{"formula": "MgCd4Zn2Te7", "sg": "#44", "case": "uniaxially strained by +2% along [100]", "xc": "PBEsol", "m_e* [m0]": 0.08}
{"formula": "Pd2B", "sg": "#58", "case": "(001)-plane biaxial strain: +2.25%", "xc": "AM05", "average DOS within approximately ±0.2 eV of the Fermi level [states/eV per atom]": 0.286}
{"formula": "SnGePb4", "sg": "#8", "xc": "r2SCAN", "cell volume per atom [Å^3/atom]": 37.3}
{"formula": "C6H12N2Te4Sn", "sg": "#15", "xc": "HISS+SOC", "m_e* [m0]": 1.42}
{"formula": "Sc3Zn4Si4", "sg": "#71", "xc": "PET-OMat-S (machine-learned potential)", "heat of formation [eV per atom]": -0.39}
{"formula": "Mn5In", "sg": "Cmmm", "case": "+1% uniaxial strain along [010]", "xc": "PBEsol+DMFT", "highest long-lived on-site d-electron moment in the paramagnetic (PM) phase [Bohr magnetons]": 3.190, "largest instantaneous d-shell moment m_inst [Bohr magnetons]": 3.416}
{"formula": "InGa3PNBi2", "sg": "#25", "xc": "r2SCAN", "cell volume per atom [Å^3/atom]": 23.9}
{"formula": "B2 CoFe", "experimental value": "saturation moment per atom = 2.5 μB (ordered CsCl type, 298 K, atomically ordered, approximate value)", "xc": "HSEsol", "total magnetic moment per atom [μ_B/atom]": 2.47}
{"formula": "W3Si2", "sg": "#127", "xc": "SG4", "cell volume per atom [Å^3/atom]": 14.2}
{"formula": "LaNi7O12", "sg": "#204", "case": "using the LuNi7O12 cell parameters", "xc": "r2SCAN", "mean distance to the closest neighbouring atom [angstrom]": 1.896, "avg. NN distance at the La site (12 neighbors) [angstrom]": 2.577}
{"formula": "Si3Ge7", "sg": "#119", "xc": "HSE06", "calculated E_g [eV]": 0.93}
{"formula": "NbCoPtAl", "sg": "#216", "xc": "BLYP", "average DOS within approximately ±0.2 eV of the Fermi level [states/eV per atom]": 0.905, "average band velocity magnitude at E_F [10⁵ m/s]": 2.358, "spin polarization near the Fermi level [%]": -56.75, "highest spin moment of any atom [Bohr magnetons]": 1.278}
{"formula": "C8H32B6CrO2", "sg": "P21/c", "case": "at 4.5 GPa", "xc": "r²SCAN+SOC", "remark": "not the ground state; doubtful: the run may have ended in a false, metastable or unconverged electronic or spin state", "total magnetic moment per atom [μ_B/atom]": 0.04}
{"formula": "Be2Zn3S3Te2", "sg": "#160", "xc": "HSE06", "calculated min. direct gap [eV]": 1.502}
{"formula": "Ga2AlB2P5", "sg": "#160", "xc": "PBEsol", "calculated min. direct gap [eV]": 0.733}
{"formula": "Mg2GaVO6", "sg": "R3", "xc": "LDA+U", "hole eff. mass (directional harmonic avg.) [m0]": 1.262}